crystal, symmetry, system, method, result
RhPt₄Al₅, P4/mmm, -, DFT (r2SCAN), atomic volume 14.2 Å^3/atom
NaRhS2, P-3m1, +2% uniaxial strain along [11-20], hybrid DFT (HSE06), calculated bandgap energy 2.04 eV
NbAgRu, P6₃/mmc, -, DFT (r2SCAN), D(E) averaged from about 0.2 eV below to about 0.2 eV above EF 1.114 states/eV per atom
ZnTlAs₃O₆, R3, -, DFT-PBEsol, E_f -1.14 eV/atom